According to r²SCAN+rVV10, a Mn-for-Bi substitution (Mn(Bi)) in monoclinic BiSbTe₃ (space group P2/m, no. 10) (alloy with ordered site occupancies) has a closest manganese–tellurium distance, charge state -1 of 2.89 angstrom and an off-centre displacement of the Mn atom at charge -1 of 0.16 angstrom.